When Ti3S3Se2Te [P3m1] is calculated with rVV10, the electronic DOS in a window of about ±0.2 eV centered on the Fermi energy is 0.366 states/eV per atom, the modulus of rigidity (Hill average) is 22.24 GPa, the Hill Young's modulus EH is 55.92 GPa, the C11 is 108.7 GPa, the C12 is 27.84 GPa and the C13 is 15.18 GPa.
We ran LDA on fcc Au and found that its electronic DOS in a window of about ±0.2 eV centered on the Fermi energy is 0.280 states/eV per atom, its average electron speed at the Fermi level is 13.49 10⁵ m/s, its unscreened plasma energy averaged over polarisation directions is 9.026 eV and its direction-averaged ρλ is 8.257 10⁻¹⁶ Ω m². Experimentally, it has a plasma energy of 9 eV (Drude, interband term separate).
When ZrTiSe2Te2 [P3m1] (uniaxially strained by -1% along [11-20]) is calculated with r2SCAN+rVV10, the electronic DOS in a window of about ±0.2 eV centered on the Fermi energy is 0.281 states/eV per atom.
We ran HSEsol on LaTi2Ga2 [I4/mmm] (on the lattice of LaSc2Ga2) and found that its electronic DOS in a window of about ±0.2 eV centered on the Fermi energy is 0.709 states/eV per atom, its spin polarisation of the electronic states near the Fermi level is 7.07 % and its maximum local spin moment is 1.166 Bohr magnetons.
When FeGa2Al6 [P-62m] is calculated with r2SCAN+SOC, the electronic DOS in a window of about ±0.2 eV centered on the Fermi energy is 0.258 states/eV per atom, the maximum local spin moment is 0.731 Bohr magnetons and the largest orbital moment magnitude on any atom is 0.005 Bohr magnetons.
We ran HSE on NbO [R-3m] (in the unit cell of VO) and found that its electronic DOS in a window of about ±0.2 eV centered on the Fermi energy is 0.302 states/eV per atom and its average electron speed at the Fermi level is 10.77 10⁵ m/s.
We ran TM on PdB4 [R-3m] and found that its electronic DOS in a window of about ±0.2 eV centered on the Fermi energy is 0.119 states/eV per atom.
We ran WC on Ta2WNbP4 [P-6m2] and found that its electronic DOS in a window of about ±0.2 eV centered on the Fermi energy is 0.317 states/eV per atom.
When MnGeO3 [Pmma] is calculated with r²SCAN (remark: not the ground state), the electronic DOS in a window of about ±0.2 eV centered on the Fermi energy is 0.086 states/eV per atom, the spin polarisation of the electronic states near the Fermi level is 81.51 % and the maximum local spin moment is 4.248 Bohr magnetons. Experimentally, MnGeO3 (orthopyroxene (enstatite type), Pbca) has an ordered moment of 4.27 μB (for Mn, 1.1 K, second Mn sublattice, neutron diffraction).
When CaLa2SnO [P4/mmm] is calculated with HSE, the electronic DOS in a window of about ±0.2 eV centered on the Fermi energy is 0.670 states/eV per atom.
We ran r2SCAN+rVV10 on NiCu4 [I4/m] (ε_biax = +2.4% in the (001) plane) and found that its electronic DOS in a window of about ±0.2 eV centered on the Fermi energy is 0.413 states/eV per atom, its E(ε) − E(0) is 5.459 meV/atom and its average in-plane normal stress (+ tensile, − compressive) is 3.087 GPa.
We ran WC on MnAl2 [P4/mmm] (in the unit cell of MnGa2) and found that its electronic DOS in a window of about ±0.2 eV centered on the Fermi energy is 0.614 states/eV per atom, its average electron speed at the Fermi level is 3.492 10⁵ m/s, its spin polarisation of the electronic states near the Fermi level is 5.72 % and its maximum local spin moment is 1.400 Bohr magnetons.
We ran MS-B86bl on SrYZn [P4/nmm] and found that its electronic DOS in a window of about ±0.2 eV centered on the Fermi energy is 1.119 states/eV per atom.
When AuCuAg [P3m1] is calculated with HSE, the electronic DOS in a window of about ±0.2 eV centered on the Fermi energy is 0.227 states/eV per atom.
When Ir3Au [R-3m] (ε_biax = +1% in the (0001) plane) is calculated with GGA-PBEsol, the electronic DOS in a window of about ±0.2 eV centered on the Fermi energy is 0.918 states/eV per atom, the average electron speed at the Fermi level is 5.236 10⁵ m/s, the E(ε) − E(0) is 5.880 meV/atom and the average in-plane normal stress (+ tensile, − compressive) is 6.138 GPa.
We ran SOGGA on NbMoCu6 [P4/mmm] (in the unit cell of NbMoAl6) and found that its electronic DOS in a window of about ±0.2 eV centered on the Fermi energy is 1.126 states/eV per atom, its spin polarisation of the electronic states near the Fermi level is 13.55 % and its maximum local spin moment is 1.165 Bohr magnetons.
When CaCu4In [F-43m] (uniaxially strained by -1.5% along [001]) is calculated with HSE, the electronic DOS in a window of about ±0.2 eV centered on the Fermi energy is 0.388 states/eV per atom, the E(ε) − E(0) is 0.943 meV/atom and the applied uniaxial stress (σ > 0 for tension) is -1.247 GPa.
We ran LDA on CoGe [Pnma] (-2% biaxial strain in the (010) plane) and found that its electronic DOS in a window of about ±0.2 eV centered on the Fermi energy is 0.826 states/eV per atom.
We ran r2SCAN+rVV10 on Ni3Co2Cu [P-3m1] (in the unit cell of Ti3Co2Cu) and found that its electronic DOS in a window of about ±0.2 eV centered on the Fermi energy is 1.300 states/eV per atom, its spin polarisation of the electronic states near the Fermi level is -73.31 % and its maximum local spin moment is 2.202 Bohr magnetons.
When Ti2Zn2Sn [Cmmm] (in the unit cell of Sc2Zn2Sn) is calculated with HSE03, the electronic DOS in a window of about ±0.2 eV centered on the Fermi energy is 0.646 states/eV per atom.
When CoPdGe4 [R-3m] (ε_biax = -1% in the (0001) plane) is calculated with GGA-PBEsol, the electronic DOS in a window of about ±0.2 eV centered on the Fermi energy is 0.358 states/eV per atom, the E(ε) − E(0) is 1.409 meV/atom and the average in-plane normal stress (+ tensile, − compressive) is -1.073 GPa.
When ZrV2S4Se2 [P-3m1] (-2.25% biaxial strain in (0001), no Poisson relaxation) is calculated with rVV10, the electronic DOS in a window of about ±0.2 eV centered on the Fermi energy is 0.395 states/eV per atom, the spin polarisation of the electronic states near the Fermi level is 53.37 %, the maximum local spin moment is 1.024 Bohr magnetons, the E(ε) − E(0) is 9.843 meV/atom and the average in-plane normal stress (+ tensile, − compressive) is -3.516 GPa.
We ran r²SCAN on ZrTiW2Si2 [P4mm] and found that its electronic DOS in a window of about ±0.2 eV centered on the Fermi energy is 0.604 states/eV per atom.
When Ti2NbGe6 [C222] is calculated with r²SCAN, the electronic DOS in a window of about ±0.2 eV centered on the Fermi energy is 0.330 states/eV per atom.